DFT results

When an O atom (bonded to 2 Ga and 1 Zn; 3.29 Å from the defect) at an O vacancy (charge 0; the missing O was bonded to 2 Ga and 1 Zn; nearest metals Ga at 2.3 Å, Zn at 2.7 Å, Ga at 3.1 Å, Ga at 3.2 Å and Zn at 3.5 Å) in amorphous InGaZnO4 is calculated with LAK on r2SCAN geometries (remark: such values missed their lab check; a learned potential made the glass; includes a lasting rearrangement of the glass), the ¹⁷O quadrupole coupling C_Q (eQV_zz/h) is 5.43 MHz.